Calculated properties

- Ge4TeO11 (P-1), temperature: 300: r²SCAN c-axis κ_lat at room temperature from first-principles Boltzmann transport (r²SCAN) 14.51 W/(m K)
- Pd5As2Se8 (C2/c), temperature: 600, bands: hse06: Boltzmann transport with scattering in proportion to the density of states (r²SCAN's bands fitted to HSE06's, with spin-orbit coupling) S (undoped, T = 600 K, τ⁻¹ ∝ DOS) -436 μV K⁻¹